DFT results

When GaIn<sub>3</sub>N<sub>3</sub>As (space group #8) is calculated with GFN1-xTB (tight binding), the arithmetic mean of the Voigt and Reuss shear moduli is 14.36 GPa, the modulus of elasticity (Hill average) is 40.15 GPa, the highest Gamma-point phonon wavenumber of the calculated cell is 429.7 cm-1, the mixing enthalpy with respect to Cm In<sub>4</sub>N<sub>3</sub>As and Cm Ga<sub>4</sub>N<sub>3</sub>As is -62.99 meV/atom, the polycrystalline Poisson's ratio ν (Hill average) is 0.398 and the H<sub>V</sub> (empirical estimate) is 2.169 GPa.
We ran PBE+D3(BJ) on a sheet of ordered NbS<sub>1.5</sub>Te<sub>0.5</sub> (space group #31) (4 monolayers) (remark: doubtful) and found that its workfunction is 5.73 eV.
We ran MACE-MPA-0 (machine-learned potential) on a sheet of ZnCaMg<sub>4</sub>Cl<sub>12</sub> and found that its ΔE<sub>mix</sub> vs. isostructural 2D Mg<sub>2</sub>CaCl<sub>6</sub> and 2D Mg<sub>2</sub>ZnCl<sub>6</sub> is 3.815 meV/atom.
We ran rSCAN on the (0001) surface of rh-In<sub>2</sub>O<sub>3</sub> (film 9.6 angstroms in thickness) and found that its calculated E<sub>g</sub> (direct) is 2.068 eV. Measurements on bulk In2O3 (Ia-3) find a band gap of 2.6 eV.
We ran DFT-PBE on scheelite-type WPbO<sub>4</sub> (space group #88) and found that its calculated band-gap energy is 3.28 eV. Experimentally, it has a band gap of 3.9 eV (scheelite).
We ran MACE-MPA-0 (machine-learned potential) on a P substitutional on Te (P<sub>Te</sub>) (site 2 of 2) in mitrofanovite Pt<sub>3</sub>Te<sub>4</sub> (sublattice concentration 1/16) (remark: doubtful: it includes the strain energy of another functional's geometry) and found that its energy of substitution is 0.57 eV.
We ran DFT-PBE on CuZnCdMgO<sub>4</sub> (space group #6) (remark: doubtful: it includes the strain energy of another functional's geometry) and found that its ΔH<sub>f</sub> is -1.42 eV atom⁻¹.
We ran DFT-PBE on Y substituting for Zr (8-fold site) in Zr3GeO8 (space group I-42m) (1 in 6) (remark: doubtful: it includes the strain energy of another functional's geometry) and found that its energy of substitution is 1.93 eV.
We ran SCAN on neutral Ga on the Al site (Ga<sub>Al</sub>) (next to 4 N) in AlGaNAs (space group #156) (32-site supercell) and found that its average DOS within approximately ±0.4 eV of the Fermi level is 0.084 states/eV per atom.
We ran DFT (LDA) on NbTaY<sub>2</sub>O<sub>8</sub> (space group #1) (remark: doubtful: it includes the strain energy of another functional's geometry) and found that its mixing enthalpy with respect to P21 YNbO<sub>4</sub> and P21 YTaO<sub>4</sub> is -0.037 meV/atom.
We ran DFT-r2SCAN on the (10-11) surface of T2-MgAl2C2 (space group P-3m1) (5.2 Å film) and found that its E<sub>vac</sub> − E<sub>CBM</sub> is 2.12 eV.
When W<sub>2</sub>VSi<sub>3</sub>Ge<sub>3</sub> (space group #8) is calculated with DFT-PBEsol, the cell volume per atom is 13.9 Å3/atom.
We ran PET-OMat-S (machine-learned potential) on Al<sub>8</sub>LaK (space group #12) (remark: without LO-TO splitting) and found that its top zone-centre optical mode is 365 cm-1.
We ran DFT-PBE on a neutral missing Mn atom (v<sub>Mn</sub>) in AlB2-type MnB<sub>2</sub> (24-site supercell) and found that its average DOS within approximately ±0.4 eV of the Fermi level is 0.312 states/eV per atom, its near-E<sub>F</sub> spin polarization is 18.12 %, its net spin magnetisation per cell is 3.718 μ_B and its largest atomic spin magnetic moment is 2.407 μ_B.
We ran DFT-r2SCAN on the (010) surface of ordered Ga<sub>0.5</sub>Al<sub>0.5</sub>Sb (space group #26) (film 15.0 angstroms in thickness) and found that its average nearest-neighbor distance is 2.646 angstrom, its separation of the film's two opposite outermost atomic planes is 13.10 angstrom and its minimum interatomic distance is 2.592 angstrom.
We ran PET-OMat-S (machine-learned potential) on Pd7PtGe4Si4 (space group Pm) and found that its arithmetic mean of the Voigt and Reuss shear moduli is 45.42 GPa, its modulus of elasticity (Hill average) is 122.5 GPa, its highest Gamma-point phonon wavenumber of the calculated cell is 345.6 cm-1 and its mixing enthalpy with respect to Pm Pt<sub>2</sub>GeSi and Pm Pd<sub>2</sub>GeSi is -2.836 meV/atom.
We ran DFT-PBE on Y<sub>4</sub>O<sub>4</sub>TeSe (space group #65) and found that its cell volume per atom is 18.7 Å3/atom.
When the (110) surface of BN (space group #216) (film 7.7 angstroms in thickness) is calculated with DFT-PBE, the E<sub>vac</sub> − E<sub>CBM</sub> is 4.12 eV. In the lab, BN (cubic, F-43m) shows an electron affinity of -0.3 eV.
When a neutral Li interstitial defect (Li<sub>i</sub>) in Na<sub>3</sub>SbO<sub>3</sub> (space group #217) (28-site supercell) is calculated with mBJ, the net spin magnetisation per cell is 1 μ_B and the largest atomic spin magnetic moment is 0.025 μ_B.
We ran DFT-PBEsol on the (11-20) surface of Ga<sub>2</sub>CO (space group #156) (film 8.3 angstroms in thickness) (remark: doubtful) and found that its average DOS within approximately ±0.2 eV of the Fermi level is 0.099 states/eV per atom.
When Pt8GeSi7 (space group Pm) is calculated with DFT-r2SCAN, the average DOS within approximately ±0.4 eV of the Fermi level is 0.236 states/eV per atom.
We ran DFT-PBEsol on an Al substitutional on Ga (Al<sub>Ga</sub>) in GaAg<sub>3</sub> (space group #221) (sublattice concentration 1/8) and found that its energy of substitution is -0.24 eV.
We ran DFT (LDA) on a (100) film of Ni<sub>3</sub>CoSi<sub>4</sub> (film thickness ~8 Å, plane indexed on the ordered lattice, Sn replacing the outermost Si atoms) and found that its workfunction is 4.84 eV.
When delta′-NbN is calculated with DFT-PBEsol, the average DOS within approximately ±0.4 eV of the Fermi level is 0.206 states/eV per atom.